With r2SCAN+U, we obtain for zirconium vanadium oxide (Zr15VO32) (P1) an E_f of -3.74 eV per atom.

Calculations on the Y-Mg-Ir compound YMgIr (Pnma) with r²SCAN yield a bulk modulus B of 100 GPa.

Calculations on ZnSc2Se4 (Fd-3m) (temperature: 300) with Boltzmann equation in the hybrid HSE06 yield a direction-averaged lattice thermal conductivity κ_lat at room temperature from the HSE06 phonon BTE of 6.55 W/mK, a κL along the lowest-κ direction at room temperature (HSE06, BTE) of 6.55 W/mK, a lattice thermal conductivity anisotropy ratio κ_max/κ_min at room temperature (BTE, HSE06) of 1.00, an average phonon linewidth-to-frequency ratio at room temperature from the Boltzmann transport equation with HSE06 of 1.34 % and an off-diagonal fraction κOD/κL at room temperature from phonon Boltzmann transport at the HSE06 level of 3.74 %.

Calculations on a (001)-oriented surface of ordered Ag2Se2.5S0.5 (Pmmn) with r²SCAN yield a workfunction of 5.20 eV.